Simulation summary

1. orthorhombic RbHg2F5 (rubidium mercury fluoride) in Cmcm: r2SCAN shifted to the HSE06 gap refractive index along the a axis at 589 nm 1.60, index of refraction for b-polarized light (589 nm) 1.63, refractive index n_c at 589 nm 1.65
2. orthorhombic KGdMnS3 (potassium gadolinium manganese sulfide) in Cmcm: r2SCAN+rVV10 shifted to the HSE06 gap refractive index along the a axis at 589 nm 2.37, index of refraction for b-polarized light (589 nm) 2.15, refractive index n_c at 589 nm 2.40
3. trigonal BaMgMo2O8 (barium magnesium molybdenum oxide) in P-3m1: r2SCAN shifted to the HSE06 gap n_⊥c (λ = 589 nm) 1.89, refractive index n_c at 589 nm 1.88
4. monoclinic TlMnCrO6 (thallium manganese chromium oxide) in C2: r2SCAN+U shifted to the HSE06 gap real part of the refractive index at 589 nm with the electric field 18° off the a axis 2.61, index of refraction for b-polarized light (589 nm) 2.73, refractive index at 19° from [001] at a wavelength of 589 nm 3.38
5. monoclinic LaBiS3 (lanthanum bismuth sulfide) in P21/m: r2SCAN+rVV10 shifted to the HSE06 gap index of refraction for b-polarized light (589 nm) 3.43, real part of the refractive index at 589 nm with the electric field 35° off the a axis 3.45, refractive index at 47° from [001] at a wavelength of 589 nm 3.56
6. KPI4 in C2: r2SCAN+rVV10 shifted to the HSE06 gap index of refraction for b-polarized light (589 nm) 2.23, real part of the refractive index at 589 nm with the electric field 28° off the a axis 2.46, refractive index at 41° from [001] at a wavelength of 589 nm 3.14
7. K3AmO4 in P2/c: r2SCAN shifted to the HSE06 gap refractive index at 589 nm normal to the bc plane 1.90, index of refraction for b-polarized light (589 nm) 2.20, refractive index n_c at 589 nm 2.76
8. KCu4AsS4 in P21: r2SCAN shifted to the HSE06 gap refractive index at 38° from [001] at a wavelength of 589 nm 2.83, index of refraction for b-polarized light (589 nm) 3.01, real part of the refractive index at 589 nm with the electric field 51° off the a axis 3.09
9. Rb2CuAuH6 in I4/mmm: r2SCAN shifted to the HSE06 gap n_⊥c (λ = 589 nm) 2.82, refractive index n_c at 589 nm 1.96
10. tetragonal MoRb2OF5 in I4mm: r2SCAN+U shifted to the HSE06 gap n_⊥c (λ = 589 nm) 1.53, refractive index n_c at 589 nm 1.70
11. monoclinic ScYO2S in P21/m: r2SCAN shifted to the HSE06 gap real part of the refractive index at 589 nm with the electric field 11° off the a axis 2.17, index of refraction for b-polarized light (589 nm) 2.19, refractive index at 12° from [001] at a wavelength of 589 nm 2.30
12. C5H6N2NiO6 in P-1: r2SCAN+U+rVV10 shifted to the HSE06 gap n(589 nm, E nearly ⊥ ac) 1.50, real part of the refractive index at 589 nm with the electric field 18° off the a axis 1.84, refractive index at 18° from [001] at a wavelength of 589 nm 1.88
13. rhombohedral CsCmTe2 in R-3m: r2SCAN+rVV10 shifted to the HSE06 gap n_⊥c (λ = 589 nm) 3.05, refractive index n_c at 589 nm 2.66
14. triclinic Cu2NiTaO6 (copper nickel tantalum oxide) in P1: r2SCAN+U shifted to the HSE06 gap n(589 nm, E nearly ⊥ ac) 2.24, refractive index at 24° from [001] at a wavelength of 589 nm 3.17, real part of the refractive index at 589 nm with the electric field 23° off the a axis 3.18
15. K2UGeS4 in P2/m: r2SCAN+rVV10 shifted to the HSE06 gap refractive index n for 589 nm light polarised normal to (001) 2.26, refractive index along the a axis at 589 nm 2.57, index of refraction for b-polarized light (589 nm) 2.69
16. monoclinic UCs2O2Se2 in C2/m: r2SCAN+rVV10 shifted to the HSE06 gap real part of the refractive index at 589 nm with the electric field 19° off the a axis 2.02, refractive index at 11° from [001] at a wavelength of 589 nm 2.34, index of refraction for b-polarized light (589 nm) 2.78
17. triclinic C17H14O6 in P-1: r2SCAN+rVV10 shifted to the HSE06 gap n (λ = 589 nm, E at 16° to b) 1.53, real part of the refractive index at 589 nm with the electric field 33° off the a axis 2.04, refractive index at 32° from [001] at a wavelength of 589 nm 2.35
18. orthorhombic CoGeOSe in Pca21: r2SCAN shifted to the HSE06 gap refractive index along the a axis at 589 nm 3.18, index of refraction for b-polarized light (589 nm) 2.86, refractive index n_c at 589 nm 3.24
19. Cs3Rb3CdBr8 in R-3m: r2SCAN+rVV10 shifted to the HSE06 gap n_⊥c (λ = 589 nm) 1.65, refractive index n_c at 589 nm 1.66
20. monoclinic Fe2PdP4O14 in P21/c: r2SCAN+U shifted to the HSE06 gap index of refraction for b-polarized light (589 nm) 1.77, real part of the refractive index at 589 nm with the electric field 10° off the a axis 1.77, refractive index at 11° from [001] at a wavelength of 589 nm 1.81
21. rhombohedral Cs3Zn2CoF9 (cesium zinc cobalt fluoride) in R-3m: r2SCAN+U shifted to the HSE06 gap n_⊥c (λ = 589 nm) 1.56, refractive index n_c at 589 nm 1.57
22. trigonal KLiBe2As2 (potassium lithium beryllium arsenide) in P-3m1: r2SCAN shifted to the HSE06 gap n_⊥c (λ = 589 nm) 3.28, refractive index n_c at 589 nm 2.92
23. Co2OF3 in C2/m: r2SCAN+U shifted to the HSE06 gap index of refraction for b-polarized light (589 nm) 2.16, refractive index at 10° from [001] at a wavelength of 589 nm 2.56, n (λ = 589 nm, E nearly ⊥ bc) 2.67
24. orthorhombic Ba2BiFeO5 (barium bismuth iron oxide) in Cmc21: r2SCAN+U shifted to the HSE06 gap refractive index along the a axis at 589 nm 2.21, index of refraction for b-polarized light (589 nm) 2.13, refractive index n_c at 589 nm 2.14
25. RbInAs2O7 in P-1: r2SCAN shifted to the HSE06 gap refractive index at 48° from [001] at a wavelength of 589 nm 1.70, real part of the refractive index at 589 nm with the electric field 26° off the a axis 1.70, refractive index at 44° from [001] at a wavelength of 589 nm 1.71
26. hexagonal Dy3FeGaSe7 (dysprosium iron gallium selenide) in P63: r2SCAN shifted to the HSE06 gap n_⊥c (λ = 589 nm) 2.74, refractive index n_c at 589 nm 2.80
27. Sr6As3P in P21/c: r2SCAN+rVV10 shifted to the HSE06 gap real part of the refractive index at 589 nm with the electric field 12° off the a axis 3.21, refractive index at 47° from [001] at a wavelength of 589 nm 3.33, index of refraction for b-polarized light (589 nm) 3.46
28. rhombohedral Ca3PuBr8 (calcium plutonium bromide) in R-3m: r2SCAN+rVV10 shifted to the HSE06 gap n_⊥c (λ = 589 nm) 1.96, refractive index n_c at 589 nm 1.76
29. monoclinic VSe4 (vanadium selenide) in C2/c: r2SCAN+rVV10 shifted to the HSE06 gap index of refraction for b-polarized light (589 nm) 3.46, refractive index at 25° from [001] at a wavelength of 589 nm 3.48, real part of the refractive index at 589 nm with the electric field 45° off the a axis 3.64
30. triclinic C11H11BrS3Si in P-1: r2SCAN+rVV10 shifted to the HSE06 gap refractive index at 46° from [001] at a wavelength of 589 nm 1.63, real part of the refractive index at 589 nm with the electric field 33° off the a axis 2.01, n (λ = 589 nm, E at 37° to b) 2.09
31. triclinic C22H28Cd3N2O14P2 in P-1: r2SCAN+rVV10 shifted to the HSE06 gap n (λ = 589 nm, E at 27° to b) 1.67, refractive index at 34° from [001] at a wavelength of 589 nm 1.74, real part of the refractive index at 589 nm with the electric field 31° off the a axis 1.81
32. rhombohedral Tl2RaO2 (thallium radium oxide) in R-3m: r2SCAN+rVV10 shifted to the HSE06 gap n_⊥c (λ = 589 nm) 2.83, refractive index n_c at 589 nm 3.02